{"formula": "F6 Na1 W1", "sg": "Fm-3m, no. 225", "xc": "r2SCAN", "remark": "doubtful: a missing or small moment may come from starting with too little spin, or none", "formation energy [eV atom⁻¹]": -2.82, "expt.": "F6 Na1 W1 (phase not stated): formation enthalpy = -2211 kJ/mol (single crystal)"}